Calculated properties

When an As_Al center in alpha-Al2O3 (space group R-3c, rhombohedral) (in its lowest form at each charge) is calculated with DD-r2SCAN (remark: not checked against measurements), the charge-state +2 relaxation volume, Fermi level pinned to the valence band edge is 2.2 Å³, the relaxation volume of the defect with charge +2, electron chemical potential at the CBM is 18.3 Å³, the strain derivative of the defect formation energy, dE_f/dε, for biaxial tension in the (001) plane, q = +2, EF at the VBM is 114 meV/% and the dE_f/dε (uniaxial stress ∥ [100], tensile ε > 0, q = +2, EF = E_VBM) is 40 meV/%.
When the reaction Co(CH3CH(CH3)NCHCNCH(CH3)CH3)* → Co* + CH3CH(CH3)NCHCNCH(CH3)CH3* on Co/Si-terminated CoSi(100) is calculated with r2SCAN+rVV10//rev-vdW-DF2 (remark: the same calculation in rev-vdW-DF2 missed its lab check; the energy of spin polarization is rev-vdW-DF2's; may be too high, as its change with spin is borrowed; the slab's lower magnetic state isn't used), the energy barrier for the surface reaction from the adsorbed initial state is 1.45 eV.
When the gas-phase dissociative electron attachment e⁻ + n-C6H14 → nBu⁻ + C2H5 (parent molecule: hexane) is calculated with B2GP-PLYP-D3(BJ)//ωB97X-D3(BJ) (remark: not checked against measurements), the thermochemical threshold at 0 K is 3.73 eV.
We ran rev-vdW-DF2 on the band of the antisymmetric P-H stretch of PH2 bonded to Si (one mode per cell) at the reacting site after the step PH3(g) → PH2* + H* (at an adatom and the nearest rest atom (bare Si and bare Si)) on clean Si(111)-2×2 with adatoms (1.5 nm² cell) (remark: the product may have lower forms) and found that its average bond length for the stretching mode is 1.437 angstrom.